First-principles data

Task: estimate the LAK result for interstitial hydrogen in an amorphous HfO$_2$ stack between TiN(001) electrodes (3.2 Å into the electrode, measured from interface 1, 8.6×10¹³/cm²) (remark: one site in one model; only its sign was checked against measurements).
Answer: electron barrier shift (positive for an increase in effective work function) 0.00 eV